amorphous InGaZnO4 generated with a cooling rate of 270 K/ps, O atom (bonded to 1 Ga and 2 Zn at 1.80 to 1.93 Å), defect-free, melt-quenched sample 7 by r2SCAN with semicore states (remark: such values missed their lab check; a learned potential made the glass) -> ¹⁷O quadrupolar coupling constant C_Q 5.57 MHz